formula	system	functional	remark	result
H loss from cyclo[CH2CH2CH2CHCH]* to the surface, giving cyclo[CH2CH2CHCHCH]* + H*, on Ni(111)	-	optB88-vdW//rev-vdW-DF2	the same calculation in rev-vdW-DF2 missed its lab check	activation barrier relative to the adsorbed reactant 0.46 eV; transition-state energy relative to the gas-phase reactant -0.63 eV
bond scission of adsorbed MoO(OH)Cl2 that gives MoO2Cl2* and H* on molybdenum (110)	-	r2SCAN+rVV10//rev-vdW-DF2	the same calculation in rev-vdW-DF2 missed its lab check	activation barrier relative to the adsorbed reactant 0.56 eV
elementary step CH2CHCH2* → CH2CHCH* + H* at the Al/Rh-terminated (110) surface of RhAl	-	r2SCAN+rVV10//rev-vdW-DF2	the same calculation in rev-vdW-DF2 missed its lab check	activation barrier relative to the adsorbed reactant 1.00 eV
reaction Al(CH3CH(CH2)CH3)2(iPr-amd)* → Al(CH3CH(CH2)CH3)2* + iPr-amd* on Al/Ni-terminated NiAl(110)	iPr-amd: N,N'-diisopropylacetamidinate	RPBE//rev-vdW-DF2	a much lower path may exist; only an estimate, as no saddle converged; the reactant is unbound in this method, so this means little	activation barrier relative to the adsorbed reactant 2.62 eV
SiICH3* dissociation to CH3* + SiI* on Si-terminated MoSi2(112) (tetragonal phase)	-	optB88-vdW//rev-vdW-DF2	the same calculation in rev-vdW-DF2 missed its lab check; the surface itself rearranges	activation barrier relative to the adsorbed reactant 1.30 eV
dissociation of SiH2N(C(CH3)(NCH3))(CH3)* into SiHN(C(CH3)(NCH3))(CH3)* and H* on Si-terminated CoSi2(111)	-	r2SCAN+rVV10//rev-vdW-DF2	the same calculation in rev-vdW-DF2 missed its lab check	activation barrier relative to the adsorbed reactant 0.59 eV
TiSi2(131) surface step SiH3Cl(ad) → SiH3(ad) + Cl(ad) (Strukturbericht C54, Si/Ti-terminated, cell edges a < b < c)	-	rev-vdW-DF2	this method missed its lab check; it probably has a faster way to split	activation barrier relative to the adsorbed reactant 0.21 eV; transition-state energy relative to the gas-phase reactant -1.38 eV
splitting of adsorbed cyclo[CH(SiCl3)CHCHCHCH] into adsorbed Cp and adsorbed SiCl3 on the Si-terminated (111) facet of NiSi2	-	RPBE//rev-vdW-DF2	-	activation barrier relative to the adsorbed reactant 1.56 eV; transition-state energy relative to the gas-phase reactant 1.38 eV
the reaction Ti(N(CH3)2)3(Cp)* → Ti(CH3NCH2)(N(CH3)2)2(Cp)* + H* on Al-terminated γ-TiAl(110)	-	r2SCAN+rVV10//rev-vdW-DF2	the same calculation in rev-vdW-DF2 missed its lab check; the slab's lower magnetic state isn't used	activation barrier relative to the adsorbed reactant 1.09 eV; transition-state energy relative to the gas-phase reactant -0.06 eV
reaction SiCl* → Cl* + Si* on Si-terminated MnP-type RhSi(011) (axes b < a < c)	-	optB88-vdW//rev-vdW-DF2	the same calculation in rev-vdW-DF2 missed its lab check	activation barrier relative to the adsorbed reactant 0.40 eV
decomposition of adsorbed CoO(CH2CHCH2) to adsorbed CoO and adsorbed CH2CHCH2 on the Co(0001) surface	-	rev-vdW-DF2	this method missed its lab check	activation barrier relative to the adsorbed reactant 0.76 eV
elementary step CH3CHC* + * → CH2CHC* + H* on θ-CuAl2(001) with Al termination	-	rev-vdW-DF2	this method missed its lab check	activation barrier relative to the adsorbed reactant 1.01 eV
dissociation of adsorbed Ni(CH3C(O)CHC(CH2)O) into adsorbed Ni and adsorbed CH3C(O)CHC(CH2)O on Ni/Si-terminated NiSi(111)	-	RPBE//rev-vdW-DF2	-	activation barrier relative to the adsorbed reactant 0.80 eV
bond scission of adsorbed RuOF2 that gives RuF2* and O* on ruthenium (0001)	-	optB88-vdW//rev-vdW-DF2	the same calculation in rev-vdW-DF2 missed its lab check; further bonds break past the saddle	activation barrier relative to the adsorbed reactant 0.33 eV; transition-state energy relative to the gas-phase reactant -3.86 eV
H loss from cyclo[CCH2CH2CHCHCH2CHCH]* to the surface, giving cyclo[CCCH2CH2CHCHCH2CH]* + H*, on Rh(211)	-	rev-vdW-DF2	this method missed its lab check	activation barrier relative to the adsorbed reactant 0.60 eV
surface reaction Ta(NH)F2(ads) → Ta(HF)NF(ads) on N-terminated ε-TaN(10-11)	-	optB88-vdW//rev-vdW-DF2	the same calculation in rev-vdW-DF2 missed its lab check	activation barrier relative to the adsorbed reactant 2.22 eV